Calculated properties

With r2SCAN, we obtain for a neutral V$_{\mathrm{Zr}}$ center in Zr$_{3}$MnPd$_{12}$ in P4/mmm, #123 (Zr-rich growth conditions) a formation energy E$_{f}$ of 4.25 eV.

Calculations on MgSO$_{4}$ in Pnma, #62 with HSE06 yield a net magnetic moment μ of 0.00 Bohr magnetons per atom.

With r2SCAN, we obtain for the (110) Zr$_{3}$Ni surface in Pnma, #62 (spin polarisation off) a WF of 3.95 eV.

With r²SCAN+rVV10, we obtain for K$_{2}$MgHfTe$_{4}$ in P2/m, #10 a bulk modulus B$_{0}$ of 34 GPa.

Calculations on Sr$_{2}$ZrSnSi$_{2}$O$_{10}$ in P-1, #2 with HSE06 yield a calculated minimum direct band gap of 6.03 eV, a calculated density of 4.71 g/cc and a signed distance to the hull of all other phases (positive above) of 14 meV per atom.

Calculations on the (210) RaTaO$_{3}$ surface in Pm-3m, #221 with r2SCAN yield a surface energy per unit area of 1.21 J/m².

Calculations on MoTeS in Pnnm with r²SCAN+rVV10 yield a net magnetic moment μ of 0.00 Bohr magnetons per atom.

With r2SCAN, we obtain for the (100) surface of Ir2GeSi in P21/c a molecular H$_{2}$O adsorption energy (DFT, r2SCAN) of -0.41 eV.

Calculations on NaMo3Se3 in P63/m with the study of doping limits (r²SCAN+rVV10, against HSE06's band edges) yield a p-type doping limit above the VBM of -1.68 eV and an n-type doping limit below the conduction band minimum of -0.18 eV.

With r²SCAN+rVV10, we obtain for the (100) ordered Ba$_{0.5}$Sr$_{0.5}$SnSe$_{2}$ surface in P2, #3 a surface energy per unit area of 0.29 J/m².

In the lab, Al2O3 (R-3c) shows a density of 3.95 g/cm³ (hexagonal) and a cohesive energy of 6.342 eV per atom (hexagonal, 0 K). Calculations on sapphire (Al$_{2}$O$_{3}$) with r2SCAN yield a calculated density of 3.98 g/cc and a cohesive energy per atom of 6.45 eV atom⁻¹.

Calculations on Mg$_{6}$Zn$_{7}$SnTe$_{7}$Se$_{7}$ in R3, #146 with HSEsol yield a calculated E$_{gap}$ with SO coupling of 2.21 eV, a calculated density of 4.67 g/cc and a signed distance to the hull of all other phases (positive above) of 73 meV per atom.

With r²SCANh, we obtain for CdAl12Sn5O24 in P1 a calculated band gap E$_{g}$ of 3.68 eV.

Calculations on the (001) CsLaIr$_{4}$Ge$_{2}$Si$_{2}$ surface in P4/mmm, #123 (alternative termination) with r2SCAN yield a surface energy per unit area of 0.49 J/m².

With HSEsol, we obtain for Pb$_{31}$Se$_{32}$S in C2/m, #12 a calculated density of 8.25 g/cc and a signed distance to the hull of all other phases (positive above) of 33 meV per atom.

Calculations on Nd11Se8S8 in P-4 with r2SCAN yield a bulk modulus B$_{0}$ of 69 GPa.